LaNi2B2C [I4/mmm, no. 139] | DFT-PBEsol (remark: without LO-TO splitting) | ω_max(Γ): 1270 cm⁻¹
Rh5Ni [P4/mmm, no. 123], +1% strain applied along the [001] axis | MACE-MPA-0 (machine-learned potential) (remark: without LO-TO splitting) | ω_max(Γ): 218 cm⁻¹
MoP2 [C2/m, no. 12] | DFT-HSE06 (remark: without LO-TO splitting) | ω_max(Γ): 511 cm⁻¹
HfRuCuSi2 [I-4m2, no. 119] | DFT-HSE06 (remark: without LO-TO splitting) | ω_max(Γ): 529 cm⁻¹
Ti2SiGeO8 [I-4m2, no. 119], using the Hf2SiGeO8 cell parameters | HISS (remark: without LO-TO splitting) | ω_max(Γ): 913 cm⁻¹
SrN6 [Fddd, no. 70] | PET-MAD-S 1.6 (machine-learned potential) (remark: without LO-TO splitting) | ω_max(Γ): 2173 cm⁻¹
Hf2GaP [Cmcm, no. 63] | DFT-HSE06 (remark: without LO-TO splitting) | ω_max(Γ): 413 cm⁻¹
CsCu3O2 [P-3m1, no. 164] | DFT-r2SCAN (remark: without LO-TO splitting) | ω_max(Γ): 635 cm⁻¹
Cu3Au-type Cu3Pt | DFT-PBEsol (remark: without LO-TO splitting) | ω_max(Γ): 243 cm⁻¹
Au4AgSn3 [Pmm2, no. 25], -2% strain applied along the [001] axis | DFT-r2SCAN (remark: without LO-TO splitting) | ω_max(Γ): 167 cm⁻¹
BeHg5Se4Te2 [P3m1] | DFT-PBEsol (remark: without LO-TO splitting) | ω_max(Γ): 456 cm⁻¹
BaPdCuGa [R3m], +3% biaxial strain in the (0001) plane, other dimensions held | PET-OMAD-S (machine-learned potential) (remark: without LO-TO splitting) | ω_max(Γ): 170 cm⁻¹
InAlTe2 [Cm, no. 8] | DFT (LDA) (remark: without LO-TO splitting) | ω_max(Γ): 347 cm⁻¹
Sr2PtCu [R3m], on the lattice of Sr2NiCu | DFT-PBEsol (remark: without LO-TO splitting) | ω_max(Γ): 254 cm⁻¹
Ag4SrSb2 [R-3m, no. 166], using the Ag4SrAs2 cell parameters | PET-OMat-S (machine-learned potential) (remark: without LO-TO splitting) | ω_max(Γ): 173 cm⁻¹
In6Sb3Te2Se [C2/m, no. 12] | MACE-MPA-0 (machine-learned potential) (remark: without LO-TO splitting) | ω_max(Γ): 110 cm⁻¹